First-principles data

[PET-OMAD-S (machine-learned potential)] hexagonal SbNbSe₂Te₂ (P6̄m2, #187) (remark: doubtful: it includes the strain energy of another functional's geometry): ΔEf = -0.3 eV atom⁻¹
[PBEsol] MgPdO2 (R-3m): ΔEf = -1.3 eV atom⁻¹
[SevenNet-0 (machine-learned potential)] NaOH (R3m): ΔEf = -1.3 eV atom⁻¹; vs lab value: NaOH (rhombic, Cmcm): formation enthalpy = -425 kJ/mol (298 K)
[PBE] rhombohedral BiPCr₂O₆ (R3, #146) (remark: not the ground state): ΔEf = -1.5 eV atom⁻¹
[WC] WMoCo2Al4 (Pmm2) (remark: not the ground state; doubtful: it includes the strain energy of another functional's geometry): ΔEf = -0.1 eV atom⁻¹
[PBEsol] tetragonal ordered Cs₀.₅Na₀.₅F (P4/mmm, #123): ΔEf = -2.5 eV atom⁻¹
[r²SCAN] orthorhombic ordered Hf₀.₅Ti₀.₅GeSi (F222, #22) (remark: doubtful: it includes the strain energy of another functional's geometry): ΔEf = -0.4 eV atom⁻¹
[MACE-MPA-0 (machine-learned potential)] Ag₃Ga₃S₂Se₄, two-dimensional crystal: ΔEf = -0.3 eV atom⁻¹
[PET-OMAD-S (machine-learned potential)] SnTiN2 (Ima2): ΔEf = -0.8 eV atom⁻¹
[PET-OMat-S (machine-learned potential)] monoclinic InGaAlN₃ (Cm, #8): ΔEf = -0.6 eV atom⁻¹
[MACE-MPA-0 (machine-learned potential)] hexagonal CsSr₂AsCl₂ (P6̄m2, #187): ΔEf = -1.7 eV atom⁻¹
[LAK] hexagonal CaPt₅ (P6/mmm, #191) (remark: doubtful: it includes the strain energy of another functional's geometry): ΔEf = -0.6 eV atom⁻¹
[r²SCAN] Pb4SeTe3 (P4/mmm): ΔEf = -0.5 eV atom⁻¹
[SevenNet-l3i5 (machine-learned potential)] monoclinic PdNi₃GeSi₃ (Pm, #6): ΔEf = -0.5 eV atom⁻¹
[PBEsol] ZrWHfC3 (P3m1): ΔEf = -0.7 eV atom⁻¹
[PBE] hexagonal SrTiZn₆Ge₃ (P6̄, #174) (remark: doubtful: it includes the strain energy of another functional's geometry): ΔEf = -0.2 eV atom⁻¹
[PBE] rhombohedral LaInSTe (R3m, #160): ΔEf = -1.3 eV atom⁻¹
[revTPSS] rhombohedral ordered In₀.₂Ga₀.₈Sb (R3m, #160) (remark: doubtful: it includes the strain energy of another functional's geometry): ΔEf = -0.1 eV atom⁻¹
[rev-vdW-DF2] trigonal GeSi₃C₃Sn (P3m1, #156): ΔEf = 0.0 eV atom⁻¹
[PET-OMAD-S (machine-learned potential)] tetragonal SbSe₃ (P4/mmm, #123): ΔEf = 0.1 eV atom⁻¹
[revPBE] monoclinic ordered Zr₀.₂₅Ti₀.₇₅Si₀.₅Ge₀.₅ (Pm, #6) (remark: doubtful: it includes the strain energy of another functional's geometry): ΔEf = -0.7 eV atom⁻¹
[PBEsol] rhombohedral NaTiNCl (R3m, #160): ΔEf = -1.3 eV atom⁻¹
[PET-MAD-S 1.6 (machine-learned potential)] trigonal magnesium tin nitride (P3m1, #156): ΔEf = -0.4 eV atom⁻¹
[PET-OMat-S (machine-learned potential)] Al3P2As (I-4m2): ΔEf = -0.6 eV atom⁻¹